Simulation summary

diamond (C), Mg-B pair (Mg_C–B_C), charge 0, spin 1/2, about Cs symmetry, nucleus: C with 4 C at 1.50 to 1.56 Å, 1.5 Å from the atom with the most spin, mean of 2 alike / PBEsol on HSE06 geometries / isotropic ¹³C hyperfine coupling a -9.00 MHz / axial ¹³C hyperfine coupling b (A∥ = a + 2b) 2.16 MHz / net spin on the atom (in its Voronoi cell) 0.012 electrons